Computed values

We ran r²SCAN on an H atom (of a hydroxyl; nearest O at 0.975 and 1.82 Å; its O has Ga at 1.97 Å (which has 5 O), In at 2.15 Å (6 O)) at interstitial H (charge -1; as a hydroxyl; nearest metals Zn at 2.2 Å, Zn at 2.3 Å, Ga at 2.4 Å, In at 2.7 Å and In at 3.0 Å) in amorphous InGaZnO4 (a-InGaZnO4) (remark: such values missed their lab check, which had only other elements; a learned potential made the glass; it may ionize in a larger cell; metals trap two of the electrons, and in HSE06 such forms are almost never as stable as charge +1; includes a lasting rearrangement of the glass) and found that its ²H quadrupole coupling constant C_Q is 0.258 MHz and its electric-field-gradient (EFG) asymmetry η is 0.06.